Simulation summary

Q: What does MACE-MPA-0 (machine-learned potential) give for Bi2AlGa (P3m1)?
A: The Voigt–Reuss–Hill shear modulus is 16.97 GPa, the Hill-averaged Young's modulus is 45.16 GPa, the C11 is 67.08 GPa, the C12 is 35.02 GPa, the C13 is 30.21 GPa and the C33 is 75.91 GPa.

Q: What does HSE06@PBE give for Ca3NCl3 (Pm-3m) (at 1 gigapascals)?
A: The theoretical direct gap E_g,dir is 2.744 eV.

Q: What does HSE give for lead zirconate titanate 50/50 (R3m)?
A: The theoretical electronic band gap is 4.03 eV.

Q: What does Stillinger-Weber (force field) give for Hg5S4Se (Imm2)?
A: The atomic volume is 25.7 A^3/atom.